Ni3Fe (P4/mmm, #123), (110) surface plane, slab thickness = 5.2 Å by HSE12s => computed band gap 0.00 eV
LaHfP2 (R-3m, #166) by PBEsol => N(E) within ~0.4 eV of EF 0.353 states/eV per atom
Hf3Pd2NiGaAl2, film, in (010) orientation,, t_film ≈ 12 Å, surface ∥ parent {10-10}_hex by r2SCAN => N(E) within ~0.2 eV of EF 0.555 states/eV per atom
perovskite CdHfO3 by SevenNet-0 (machine-learned potential) => atomic volume 12.8 Å3/atom
purple plague (AuAl2) (Fm-3m, #225), (311) surface plane, slab thickness = 9.1 Å by HSE06 => computed band gap 0.00 eV [experimental value: bulk AuAl2 (Fm-3m): band gap 0 eV (a metal, no gap)]
RuAl2 (I4/mmm, #139), Cd incorporated on the Al sublattice (Cd(Al)), site fraction 1/32 by PBEsol => computed energy gap between occupied and unoccupied states 0.000 eV
Ta2Ru (P4/mmm) by r²SCAN+D3(BJ) => atomic volume 16.3 Å3/atom
NbI3Br (C2/m, #12) by PBE0-1/3 => computed band gap 1.94 eV
La8AsTe4S3 (R-3m, #166), Br incorporated on the S sublattice (Br(S)), site fraction 1/6 by r2SCAN => lattice constant a 8.760 Å, c-axis lattice parameter 22.03 Å, average distance from the dopant site to its 6 nearest neighbors 3.121 Å, lattice volume change on a per-atom basis 0.774 %
Ca3Ag2Al9 (C2/m), Ge substituting for Al (8-fold site), 1 in 18 by r²SCAN+SOC => N(E) within ~0.4 eV of EF 0.304 states/eV per atom
Hf4SSe6Te (P3m1), neutral Se vacancy (site 5 of 6), 36-atom cell by rVV10 => N(E) within ~0.4 eV of EF 0.359 states/eV per atom
Ca2LaAl9 (C2/m, #12), neutral La self-interstitial (La(i)), 36-atom host supercell, chemical potentials taken from the elemental phases by r²SCAN+D4 => defect formation energy 2.56 eV